Relaxed structures from a DFT study of these cases:
- MoO2Cl2 adsorbed on a full inhibitor layer of CF3C2H4SH (bound by CF3C2H4SH → C3H4SF3* + ½ H2; 5.6 per nm²) on bare TiN(100)
- the reaction [C3H4F3S]* + MoO2Cl2 → Cl* + [C3H4F3S]MoO2Cl at a full inhibitor layer of CF3C2H4SH (bound by CF3C2H4SH → C3H4SF3* + ½ H2; 5.6 per nm²) on bare TiN(100)
- the reaction MoO2Cl2 → MoO2Cl* + Cl* at a full inhibitor layer of CF3C2H4SH (bound by CF3C2H4SH → C3H4SF3* + ½ H2; 5.6 per nm²) on bare TiN(100)
- MoO2Cl2 adsorbed on a full inhibitor layer of CF3C2H4SH (bound by CF3C2H4SH → C3H4SF3* + ½ H2; 5.6 per nm²), less one molecule per cell, on bare TiN(100)
- the reaction [C3H4F3S]* + MoO2Cl2 → Cl* + [C3H4F3S]MoO2Cl at a full inhibitor layer of CF3C2H4SH (bound by CF3C2H4SH → C3H4SF3* + ½ H2; 5.6 per nm²), less one molecule per cell, on bare TiN(100)

They can include metastable forms and reference structures, such as a clean host or a free molecule. Learned potentials proposed many of the starting structures, and made any amorphous part.

A slab (C27ClF27H36N80S9Ti80), relaxed in r2SCAN+rVV10 with the first 80 atoms held:
260
Lattice="13.3585 0 0 0 13.3585 0 0 0 30" pbc="T T F"
N 0 0 6
N 6.679 0 6
Ti 4.676 0.668 6
Ti 11.355 0.668 6
N 2.672 1.336 6
N 9.351 1.336 6
Ti 0.668 2.004 6
Ti 7.347 2.004 6
N 5.343 2.672 6
N 12.023 2.672 6
Ti 3.34 3.34 6
Ti 10.019 3.34 6
N 1.336 4.008 6
N 8.015 4.008 6
Ti 6.011 4.676 6
Ti 12.691 4.676 6
N 4.008 5.343 6
N 10.687 5.343 6
Ti 2.004 6.011 6
Ti 8.683 6.011 6
N 0 6.679 6
N 6.679 6.679 6
Ti 4.676 7.347 6
Ti 11.355 7.347 6
N 2.672 8.015 6
N 9.351 8.015 6
Ti 0.668 8.683 6
Ti 7.347 8.683 6
N 5.343 9.351 6
N 12.023 9.351 6
Ti 3.34 10.019 6
Ti 10.019 10.019 6
N 1.336 10.687 6
N 8.015 10.687 6
Ti 6.011 11.355 6
Ti 12.691 11.355 6
N 4.008 12.023 6
N 10.687 12.023 6
Ti 2.004 12.691 6
Ti 8.683 12.691 6
Ti 0 0 8.112
Ti 6.679 0 8.112
N 4.676 0.668 8.112
N 11.355 0.668 8.112
Ti 2.672 1.336 8.112
Ti 9.351 1.336 8.112
N 0.668 2.004 8.112
N 7.347 2.004 8.112
Ti 5.343 2.672 8.112
Ti 12.023 2.672 8.112
N 3.34 3.34 8.112
N 10.019 3.34 8.112
Ti 1.336 4.008 8.112
Ti 8.015 4.008 8.112
N 6.011 4.676 8.112
N 12.691 4.676 8.112
Ti 4.008 5.343 8.112
Ti 10.687 5.343 8.112
N 2.004 6.011 8.112
N 8.683 6.011 8.112
Ti 0 6.679 8.112
Ti 6.679 6.679 8.112
N 4.676 7.347 8.112
N 11.355 7.347 8.112
Ti 2.672 8.015 8.112
Ti 9.351 8.015 8.112
N 0.668 8.683 8.112
N 7.347 8.683 8.112
Ti 5.343 9.351 8.112
Ti 12.023 9.351 8.112
N 3.34 10.019 8.112
N 10.019 10.019 8.112
Ti 1.336 10.687 8.112
Ti 8.015 10.687 8.112
N 6.011 11.355 8.112
N 12.691 11.355 8.112
Ti 4.008 12.023 8.112
Ti 10.687 12.023 8.112
N 2.004 12.691 8.112
N 8.683 12.691 8.112
Ti 4.665 0.678 10.239
Ti 11.362 0.654 10.228
Ti 0.662 2.021 10.239
Ti 7.348 1.992 10.223
Ti 3.333 3.318 10.223
Ti 10.006 3.356 10.24
Ti 6.023 4.683 10.225
Ti 12.702 4.658 10.229
N 4.005 5.34 10.24
Ti 1.981 6.014 10.218
Ti 8.689 6.005 10.219
Ti 4.686 7.355 10.201
Ti 11.352 7.359 10.242
Ti 0.676 8.668 10.226
Ti 7.343 8.7 10.236
Ti 3.328 10.033 10.236
Ti 10.027 10.008 10.224
Ti 6.01 11.346 10.218
Ti 12.685 11.368 10.238
Ti 2.008 12.683 10.235
Ti 8.673 12.704 10.239
N 0.008 0.007 10.269
N 2.66 1.329 10.276
N 9.357 1.343 10.267
N 5.345 2.677 10.266
N 12.009 2.667 10.268
N 1.343 4.009 10.265
N 8.006 4.003 10.266
N 10.697 5.35 10.271
N 6.691 6.688 10.26
N 13.345 6.673 10.269
N 2.677 8.017 10.262
N 9.342 8.013 10.267
N 5.333 9.352 10.267
N 12.033 9.356 10.268
N 1.326 10.683 10.273
N 8.022 10.695 10.268
N 4.01 12.028 10.27
N 10.675 12.019 10.266
N 6.666 13.355 10.271
Ti 4.011 5.341 12.233
N 4.716 7.3 12.206
N 6.037 11.302 12.239
N 11.377 0.605 12.262
N 4.64 0.727 12.315
N 7.371 1.947 12.26
N 0.633 2.068 12.288
N 3.372 3.321 12.305
N 9.976 3.415 12.285
N 12.718 4.608 12.254
N 5.983 4.745 12.28
N 2.003 6.042 12.291
N 8.706 5.958 12.257
N 11.319 7.42 12.29
N 0.705 8.613 12.272
N 7.312 8.748 12.301
N 10.044 9.96 12.252
N 3.311 10.066 12.316
N 12.654 11.425 12.286
N 2.034 12.636 12.283
N 8.643 12.759 12.295
Ti 0.022 0.001 12.392
Ti 2.646 1.328 12.372
Ti 9.361 1.347 12.369
Ti 5.349 2.673 12.377
Ti 11.998 2.657 12.374
Ti 7.968 3.997 12.367
Ti 10.698 5.358 12.379
Ti 6.715 6.699 12.372
Ti 13.34 6.653 12.379
Ti 2.683 8.003 12.379
Ti 9.322 8.007 12.377
Ti 5.306 9.327 12.36
Ti 12.053 9.353 12.376
Ti 1.324 10.676 12.374
Ti 8.029 10.698 12.37
Ti 4.026 12.022 12.394
Ti 10.659 12.008 12.377
Ti 6.643 13.344 12.364
Ti 1.366 4.012 12.459
S 10.769 1.792 14.485
S 6.671 3.058 14.521
S 12.145 5.801 14.482
S 8.128 7.078 14.537
S 4.059 8.146 14.496
S 0.083 9.821 14.512
S 9.48 11.103 14.496
S 5.406 12.251 14.544
S 1.324 0.422 14.567
Cl 1.966 4.317 14.7
H 0.209 2.491 15.085
H 9.632 3.826 15.141
H 5.112 4.837 15.071
H 10.957 7.825 15.06
H 12.405 11.919 15.098
H 6.812 8.975 15.283
H 8.249 13.043 15.259
H 3.753 0.29 15.642
C 5.857 4.259 15.625
C 11.645 7.15 15.579
H 2.823 9.932 15.56
C 12.623 10.992 15.635
C 0.447 1.593 15.655
C 10.255 3.088 15.655
C 8.98 12.366 15.711
H 12.553 7.71 15.8
C 7.543 8.311 15.752
H 12.87 1.106 15.919
C 3.328 9.027 15.907
H 11.67 10.528 15.898
C 4.723 13.235 15.927
H 11.168 3.585 15.989
H 6.623 4.944 15.983
H 8.415 8.902 16.03
H 9.875 12.938 15.957
H 5.415 0.692 16.129
H 4.393 2.875 16.414
H 1.336 8.309 16.386
H 8.59 1.991 16.486
H 2.573 7.062 16.483
H 4.168 9.321 16.536
H 2.143 2.477 16.686
H 10.015 6.261 16.703
H 5.971 7.185 16.748
C 2.369 8.115 16.677
H 7.485 11.162 16.7
H 0.935 11.907 16.68
C 9.516 2.458 16.823
C 5.208 3.505 16.777
C 1.215 1.952 16.915
C 11.028 6.633 16.867
C 0.07 11.275 16.893
H 3.972 11.452 16.906
C 8.413 11.681 16.944
C 6.953 7.608 16.971
C 4.611 12.305 17.13
F 0.045 4.009 17.2
H 10.13 1.699 17.309
H 5.931 2.862 17.285
F 3.736 5.287 17.285
H 11.624 5.829 17.302
H 7.599 6.793 17.305
H 9.115 10.945 17.34
F 8.422 4.493 17.36
F 10.369 8.848 17.361
H 0.424 10.358 17.363
H 5.588 11.913 17.396
F 11.907 13.032 17.378
H 1.453 1.068 17.502
F 7.323 0.308 17.661
C 0.399 2.851 17.811
C 4.635 4.426 17.823
C 9.148 3.46 17.882
C 10.972 7.742 17.881
F 5.956 9.564 17.878
C 12.57 11.973 17.919
C 8.122 12.639 18.069
F 12.603 2.262 18.191
C 2.488 8.314 18.164
C 6.792 8.524 18.159
F 12.202 8.136 18.264
F 5.587 5.175 18.408
F 11.623 11.16 18.419
F 2.687 12.921 18.365
C 4.044 12.945 18.374
F 4.405 0.879 18.509
F 10.222 4.014 18.468
F 7.957 9.077 18.54
F 2.345 9.621 18.507
F 3.69 7.929 18.625
F 9.238 13.197 18.566
F 8.396 2.913 18.844
F 4.004 3.745 18.785
F 1.557 7.622 18.833
F 1.068 3.178 18.92
F 13.288 12.442 18.943
F 10.294 7.396 18.978
F 7.486 12.036 19.079
F 6.295 7.882 19.215
F 4.431 12.299 19.478

A molecule (C3ClF3H4MoO2S), relaxed in r2SCAN+rVV10:
15
C3ClF3H4MoO2S
F -2.675 -0.786 1.475
C -2.187 0.024 0.522
F -2.602 -0.452 -0.667
F -2.764 1.232 0.687
C -0.682 0.112 0.597
C -0.128 1.008 -0.5
S 1.662 1.363 -0.321
H -0.298 -0.907 0.512
H -0.424 0.491 1.586
H -0.603 1.99 -0.47
H -0.286 0.573 -1.486
Mo 2.589 -0.733 -0.546
O 4.134 -0.513 -1.173
O 1.618 -1.562 -1.648
Cl 2.645 -1.838 1.431

A slab (C27Cl2F27H36MoN80O2S9Ti80), relaxed in r2SCAN+rVV10 with the first 80 atoms held:
264
Lattice="13.3585 0 0 0 13.3585 0 0 0 30" pbc="T T F"
N 0 0 6
N 6.679 0 6
Ti 4.676 0.668 6
Ti 11.355 0.668 6
N 2.672 1.336 6
N 9.351 1.336 6
Ti 0.668 2.004 6
Ti 7.347 2.004 6
N 5.343 2.672 6
N 12.023 2.672 6
Ti 3.34 3.34 6
Ti 10.019 3.34 6
N 1.336 4.008 6
N 8.015 4.008 6
Ti 6.011 4.676 6
Ti 12.691 4.676 6
N 4.008 5.343 6
N 10.687 5.343 6
Ti 2.004 6.011 6
Ti 8.683 6.011 6
N 0 6.679 6
N 6.679 6.679 6
Ti 4.676 7.347 6
Ti 11.355 7.347 6
N 2.672 8.015 6
N 9.351 8.015 6
Ti 0.668 8.683 6
Ti 7.347 8.683 6
N 5.343 9.351 6
N 12.023 9.351 6
Ti 3.34 10.019 6
Ti 10.019 10.019 6
N 1.336 10.687 6
N 8.015 10.687 6
Ti 6.011 11.355 6
Ti 12.691 11.355 6
N 4.008 12.023 6
N 10.687 12.023 6
Ti 2.004 12.691 6
Ti 8.683 12.691 6
Ti 0 0 8.112
Ti 6.679 0 8.112
N 4.676 0.668 8.112
N 11.355 0.668 8.112
Ti 2.672 1.336 8.112
Ti 9.351 1.336 8.112
N 0.668 2.004 8.112
N 7.347 2.004 8.112
Ti 5.343 2.672 8.112
Ti 12.023 2.672 8.112
N 3.34 3.34 8.112
N 10.019 3.34 8.112
Ti 1.336 4.008 8.112
Ti 8.015 4.008 8.112
N 6.011 4.676 8.112
N 12.691 4.676 8.112
Ti 4.008 5.343 8.112
Ti 10.687 5.343 8.112
N 2.004 6.011 8.112
N 8.683 6.011 8.112
Ti 0 6.679 8.112
Ti 6.679 6.679 8.112
N 4.676 7.347 8.112
N 11.355 7.347 8.112
Ti 2.672 8.015 8.112
Ti 9.351 8.015 8.112
N 0.668 8.683 8.112
N 7.347 8.683 8.112
Ti 5.343 9.351 8.112
Ti 12.023 9.351 8.112
N 3.34 10.019 8.112
N 10.019 10.019 8.112
Ti 1.336 10.687 8.112
Ti 8.015 10.687 8.112
N 6.011 11.355 8.112
N 12.691 11.355 8.112
Ti 4.008 12.023 8.112
Ti 10.687 12.023 8.112
N 2.004 12.691 8.112
N 8.683 12.691 8.112
Ti 4.666 0.682 10.237
Ti 11.363 0.663 10.231
Ti 0.657 2.019 10.232
Ti 7.349 1.99 10.224
Ti 3.329 3.329 10.224
Ti 10.002 3.335 10.223
Ti 6.003 4.686 10.234
Ti 12.705 4.66 10.244
N 10.69 5.345 10.242
Ti 2.006 6.025 10.223
Ti 8.671 6.006 10.21
N 13.356 6.678 10.235
Ti 4.691 7.344 10.219
Ti 11.354 7.367 10.234
Ti 0.682 8.684 10.218
Ti 7.352 8.696 10.241
Ti 3.337 10.037 10.234
Ti 10.027 10.001 10.228
Ti 6.019 11.341 10.225
Ti 12.682 11.363 10.239
Ti 2.007 12.681 10.223
Ti 8.677 12.706 10.239
N 0.006 0.006 10.271
N 2.659 1.333 10.271
N 9.358 1.337 10.268
N 5.347 2.679 10.267
N 12.012 2.673 10.268
N 1.338 4.015 10.263
N 8 4.001 10.259
N 4 5.34 10.267
N 6.686 6.687 10.268
N 2.687 8.024 10.264
N 9.348 8.008 10.27
N 5.339 9.348 10.268
N 12.035 9.355 10.272
N 1.329 10.687 10.266
N 8.028 10.692 10.271
N 4.018 12.03 10.268
N 10.677 12.019 10.268
N 6.667 13.353 10.268
Ti 10.691 5.345 12.233
N 8.699 5.95 12.236
N 4.708 7.291 12.248
N 0.712 8.637 12.244
N 2.034 12.633 12.249
N 11.379 0.614 12.28
N 4.635 0.736 12.298
N 7.37 1.947 12.262
N 0.629 2.071 12.293
N 3.366 3.297 12.263
N 9.971 3.398 12.271
N 5.977 4.742 12.287
Ti 3.976 5.335 12.338
N 1.997 6.071 12.267
Ti 0 6.665 12.265
N 7.323 8.741 12.311
N 10.057 9.946 12.268
N 3.31 10.08 12.304
N 6.044 11.294 12.259
N 12.655 11.421 12.294
N 8.646 12.759 12.288
Ti 0.015 0.005 12.373
Ti 2.647 1.322 12.377
Ti 9.384 1.354 12.37
Ti 5.357 2.683 12.369
Ti 12.003 2.679 12.377
Ti 1.341 4.014 12.382
Ti 7.975 3.986 12.363
N 12.685 4.675 12.423
Ti 6.72 6.691 12.371
N 11.356 7.347 12.382
Ti 2.711 8.035 12.363
Ti 9.351 7.993 12.391
Ti 5.326 9.333 12.379
Ti 12.053 9.348 12.375
Ti 1.315 10.675 12.38
Ti 8.043 10.687 12.371
Ti 4.032 12.029 12.372
Ti 10.668 12.011 12.373
Ti 6.658 13.346 12.371
S 1.471 0.363 14.519
S 10.866 1.864 14.54
S 6.782 3.126 14.509
S 2.629 4.255 14.549
F 0.166 6.776 14.474
S 8.276 7.084 14.526
S 4.178 8.398 14.528
S 0.15 9.814 14.514
S 9.496 11.165 14.505
S 5.475 12.449 14.518
H 9.669 3.9 15.094
H 5.597 5.15 15.095
H 8.187 13.105 15.107
H 4.113 0.966 15.197
H 2.9 10.324 15.232
H 12.181 11.722 15.175
H 0.052 2.132 15.292
H 13.316 4.209 15.285
H 7.141 9.081 15.27
F 11.665 6.103 15.398
C 6.185 4.412 15.65
C 12.969 6.235 15.646
C 8.894 12.458 15.635
C 4.865 0.344 15.69
C 0.877 1.575 15.739
C 10.261 3.172 15.658
C 7.793 8.343 15.748
C 3.581 9.628 15.729
C 12.861 11.037 15.687
H 1.699 2.256 15.942
H 2.133 6.164 15.95
H 9.753 13.058 15.925
H 5.709 0.975 15.955
H 7.067 4.915 16.047
C 0.304 4.965 15.992
C 1.829 5.116 15.954
H 11.123 3.687 16.078
H 8.707 8.842 16.069
H 4.448 10.184 16.079
H 0.352 11.609 16.053
H 8.479 2.182 16.32
H 4.427 3.382 16.35
H 11.241 9.825 16.441
H 1.948 8.464 16.519
H 7.294 11.328 16.517
H 6.141 7.248 16.603
F 13.129 7.194 16.557
H 3.35 12.494 16.628
C 9.419 2.527 16.749
H 12.891 0.267 16.797
C 5.355 3.783 16.758
C 12.146 10.305 16.816
C 8.229 11.793 16.83
H 2.252 4.667 16.852
C 7.095 7.672 16.921
C 2.881 8.908 16.874
C 4.272 13.005 16.908
C 0.413 0.871 17.002
H 13.31 4.684 16.985
H 9.932 1.668 17.182
H 5.893 2.97 17.246
H 12.782 9.53 17.247
F 4.393 5.878 17.325
H 7.708 6.869 17.333
H 3.508 8.115 17.285
H 8.861 11.016 17.261
H 4.956 12.261 17.322
H 1.184 0.219 17.412
F 7.264 0.493 17.465
F 8.932 4.74 17.484
F 11.229 12.384 17.494
F 3.248 1.673 17.569
F 6.061 9.678 17.627
F 1.848 10.915 17.594
F 12.273 2.543 17.719
O 10.367 7.724 17.685
C 4.992 4.764 17.838
C 9.087 3.445 17.899
C 11.752 11.216 17.949
C 7.894 12.749 17.943
C 3.928 0.593 18.03
C 6.801 8.621 18.048
C 2.529 9.82 18.018
C 0.012 1.833 18.088
F 0.959 2.751 18.375
F 7.938 3.093 18.502
F 6.061 5.195 18.527
O 11.754 5.59 18.574
F 7.921 9.137 18.599
F 8.969 13.196 18.612
F 4.999 1.075 18.677
F 4.128 4.24 18.72
F 3.603 10.273 18.679
F 10.808 10.658 18.734
F 12.782 11.547 18.739
F 10.029 3.463 18.848
F 7.072 12.187 18.844
F 3.143 0.001 18.947
F 1.738 9.195 18.911
F 6.109 8.034 19.033
Mo 10.891 6.94 19.079
F 13.065 1.2 19.225
Cl 12.294 8.261 20.22
Cl 9.125 6.352 20.326

A slab (C27Cl2F27H36MoN80O2S9Ti80), relaxed in r2SCAN+rVV10 with the first 80 atoms held:
264
Lattice="13.3585 0 0 0 13.3585 0 0 0 30" pbc="T T F"
N 0 0 6
N 6.679 0 6
Ti 4.676 0.668 6
Ti 11.355 0.668 6
N 2.672 1.336 6
N 9.351 1.336 6
Ti 0.668 2.004 6
Ti 7.347 2.004 6
N 5.343 2.672 6
N 12.023 2.672 6
Ti 3.34 3.34 6
Ti 10.019 3.34 6
N 1.336 4.008 6
N 8.015 4.008 6
Ti 6.011 4.676 6
Ti 12.691 4.676 6
N 4.008 5.343 6
N 10.687 5.343 6
Ti 2.004 6.011 6
Ti 8.683 6.011 6
N 0 6.679 6
N 6.679 6.679 6
Ti 4.676 7.347 6
Ti 11.355 7.347 6
N 2.672 8.015 6
N 9.351 8.015 6
Ti 0.668 8.683 6
Ti 7.347 8.683 6
N 5.343 9.351 6
N 12.023 9.351 6
Ti 3.34 10.019 6
Ti 10.019 10.019 6
N 1.336 10.687 6
N 8.015 10.687 6
Ti 6.011 11.355 6
Ti 12.691 11.355 6
N 4.008 12.023 6
N 10.687 12.023 6
Ti 2.004 12.691 6
Ti 8.683 12.691 6
Ti 0 0 8.112
Ti 6.679 0 8.112
N 4.676 0.668 8.112
N 11.355 0.668 8.112
Ti 2.672 1.336 8.112
Ti 9.351 1.336 8.112
N 0.668 2.004 8.112
N 7.347 2.004 8.112
Ti 5.343 2.672 8.112
Ti 12.023 2.672 8.112
N 3.34 3.34 8.112
N 10.019 3.34 8.112
Ti 1.336 4.008 8.112
Ti 8.015 4.008 8.112
N 6.011 4.676 8.112
N 12.691 4.676 8.112
Ti 4.008 5.343 8.112
Ti 10.687 5.343 8.112
N 2.004 6.011 8.112
N 8.683 6.011 8.112
Ti 0 6.679 8.112
Ti 6.679 6.679 8.112
N 4.676 7.347 8.112
N 11.355 7.347 8.112
Ti 2.672 8.015 8.112
Ti 9.351 8.015 8.112
N 0.668 8.683 8.112
N 7.347 8.683 8.112
Ti 5.343 9.351 8.112
Ti 12.023 9.351 8.112
N 3.34 10.019 8.112
N 10.019 10.019 8.112
Ti 1.336 10.687 8.112
Ti 8.015 10.687 8.112
N 6.011 11.355 8.112
N 12.691 11.355 8.112
Ti 4.008 12.023 8.112
Ti 10.687 12.023 8.112
N 2.004 12.691 8.112
N 8.683 12.691 8.112
Ti 4.668 0.679 10.233
Ti 11.365 0.663 10.232
Ti 0.66 2.017 10.231
Ti 7.348 1.99 10.223
Ti 3.334 3.328 10.232
Ti 10.002 3.334 10.219
Ti 6 4.687 10.232
Ti 12.701 4.655 10.238
N 10.688 5.346 10.241
Ti 2.014 6.023 10.22
Ti 8.668 6.006 10.21
N 13.355 6.678 10.242
Ti 4.689 7.341 10.22
Ti 11.344 7.371 10.226
Ti 0.681 8.691 10.213
Ti 7.353 8.695 10.241
Ti 3.338 10.035 10.231
Ti 10.027 10.004 10.229
Ti 6.02 11.341 10.224
Ti 12.682 11.361 10.239
Ti 2.008 12.679 10.225
Ti 8.679 12.704 10.236
N 0.007 0.005 10.271
N 2.661 1.333 10.267
N 9.358 1.337 10.267
N 5.346 2.678 10.266
N 12.014 2.672 10.267
N 1.34 4.015 10.265
N 7.999 4.002 10.26
N 4.001 5.339 10.264
N 6.685 6.687 10.268
N 2.685 8.024 10.261
N 9.346 8.01 10.27
N 5.341 9.348 10.268
N 12.032 9.355 10.273
N 1.33 10.688 10.265
N 8.028 10.692 10.272
N 4.017 12.029 10.268
N 10.679 12.02 10.269
N 6.67 13.353 10.266
Ti 10.687 5.344 12.23
N 8.698 5.95 12.238
Ti 13.348 6.673 12.239
N 0.707 8.631 12.244
N 11.382 0.611 12.277
N 4.639 0.73 12.293
N 7.373 1.945 12.263
N 0.629 2.074 12.29
N 3.368 3.284 12.283
N 9.97 3.4 12.264
N 5.974 4.743 12.286
N 1.983 6.082 12.254
N 4.707 7.292 12.251
N 7.323 8.741 12.311
N 10.056 9.949 12.273
N 3.311 10.08 12.299
N 6.044 11.294 12.257
N 12.658 11.415 12.3
N 2.033 12.631 12.258
N 8.648 12.758 12.286
Ti 0.023 0.008 12.372
Ti 2.651 1.322 12.372
Ti 9.383 1.354 12.367
Ti 5.358 2.68 12.371
Ti 12.006 2.678 12.376
Ti 1.346 4.018 12.369
Ti 7.972 3.986 12.364
N 12.686 4.681 12.427
Ti 3.977 5.335 12.36
Ti 6.718 6.693 12.375
N 11.355 7.346 12.377
Ti 2.712 8.037 12.36
Ti 9.348 7.994 12.392
Ti 5.329 9.335 12.38
Ti 12.052 9.35 12.381
Ti 1.312 10.671 12.38
Ti 8.046 10.69 12.374
Ti 4.031 12.027 12.371
Ti 10.67 12.01 12.377
Ti 6.659 13.345 12.371
S 1.503 0.429 14.522
S 10.863 1.88 14.518
S 6.771 3.126 14.512
S 2.667 4.513 14.513
S 8.273 7.088 14.532
S 4.179 8.418 14.524
S 0.16 9.776 14.517
S 9.505 11.186 14.52
S 5.49 12.441 14.515
H 1.491 6.592 14.704
H 9.629 3.907 14.978
H 5.49 5.094 15.091
F 12.365 6.713 15.103
H 8.191 13.128 15.108
H 4.147 0.96 15.212
H 0.151 2.291 15.194
H 2.863 10.32 15.22
H 12.215 11.7 15.157
H 7.173 9.106 15.269
C 1.77 5.803 15.413
H 0.087 4.435 15.488
C 10.28 3.248 15.563
C 6.138 4.405 15.642
C 8.91 12.496 15.637
C 4.891 0.326 15.701
C 0.916 1.691 15.692
C 3.572 9.651 15.717
C 12.903 11.03 15.68
C 7.794 8.349 15.757
H 1.758 2.334 15.941
H 11.148 3.819 15.882
H 9.767 13.109 15.906
H 5.74 0.944 15.98
H 6.999 4.962 16.004
H 4.429 10.237 16.04
H 0.403 11.612 16.008
C 0.54 5.22 16.099
H 2.448 6.248 16.137
H 8.714 8.824 16.1
C 12.829 6.246 16.307
H 8.573 2.271 16.424
H 4.463 3.284 16.415
H 11.285 9.868 16.525
H 6.112 7.261 16.568
H 1.98 8.466 16.551
H 7.325 11.383 16.57
H 3.365 12.468 16.61
H 12.785 0.482 16.666
C 9.522 2.689 16.759
C 5.377 3.748 16.784
C 0.337 1.019 16.927
C 7.053 7.695 16.914
C 2.909 8.931 16.884
C 12.208 10.352 16.854
C 8.266 11.854 16.857
C 4.283 12.977 16.906
F 11.765 5.755 16.95
F 13.261 7.315 16.997
H 0.789 4.783 17.067
F 8.828 4.904 17.238
H 10.085 1.897 17.256
H 5.98 2.979 17.273
F 4.299 5.79 17.344
H 3.559 8.155 17.293
H 12.839 9.587 17.305
H 8.906 11.085 17.292
H 4.963 12.231 17.324
H 1.036 0.308 17.369
H 7.649 6.905 17.371
F 11.255 12.437 17.443
F 7.321 0.576 17.477
F 12.444 2.928 17.528
F 6.015 9.733 17.53
F 3.234 1.631 17.559
F 1.881 10.942 17.589
C 9.211 3.728 17.806
C 4.981 4.721 17.86
C 11.854 11.326 17.945
C 3.92 0.557 18.026
C 13.318 2.001 18.003
C 6.706 8.665 18.007
C 2.55 9.844 18.025
C 7.952 12.831 17.959
O 10.36 7.979 18.186
F 1.003 2.698 18.488
F 6.038 5.23 18.509
F 8.213 3.329 18.61
F 10.26 4.019 18.591
F 7.798 9.18 18.619
F 12.919 11.753 18.638
F 9.038 13.281 18.606
F 4.983 1.046 18.681
F 3.616 10.293 18.702
F 4.176 4.16 18.77
F 10.993 10.796 18.832
F 1.744 9.226 18.907
F 7.139 12.285 18.878
F 3.132 13.319 18.935
F 12.721 1.399 19.038
F 5.949 8.107 18.957
O 8.801 6.425 19.752
Mo 10.172 7.39 19.752
Cl 11.985 6.183 20.303
Cl 9.888 9.061 21.217
